Computed values

formula  space group  system  functional  remark  result
Sc₆Sb₅Se(0 1 0) surface  C2/m  slab thickness = 6.1 Å  r2SCAN  -  specific surface energy 1.17 J/m²
Sr₂PbGe₂  Cmmm  neutral Ge_Pb, relative to the pure elements, supercell of 30 atoms  PBEsol  -  formation energy 0.47 eV
Sc₅Te₂  Cmcm  neutral V_Te (site 1 of 2), supercell of 28 atoms  r2SCAN  -  electronic density of states near the Fermi level (within about 0.4 eV) 0.979 states/eV per atom
Y₈P₄Se₃  C2/m  neutral V_P (site 3 of 3), supercell of 30 atoms  PBEsol  -  electronic density of states near the Fermi level (within about 0.4 eV) 0.424 states/eV per atom
Sr₂AgCu₃As₄  C222  Li_Cu (4-fold site), 1-in-9 replacement  PBEsol  -  substitution energy -1.14 eV
TaW₃S₇Te  P1  -  rVV10  doubtful  electronic density of states near the Fermi level (within about 0.4 eV) 0.310 states/eV per atom
Ta₂Pt₄Ni₃  -  film, in (001) orientation,, approximately 8 Å thick, indexed in the ordered unit cell, with Ru on the outermost Ni sites  PBEsol  -  average nearest-neighbor distance 2.589 angstrom; z_max − z_min of the atomic positions 6.619 angstrom; nearest-neighbor distance between a substituted site and the rest of the film 2.542 angstrom
Ca₂Sn₂AsP  -  film, in (110) orientation,, ~12 Å thick, outermost Ca replaced by Sr  r2SCAN  -  electronic density of states near the Fermi level (within about 0.2 eV) 0.267 states/eV per atom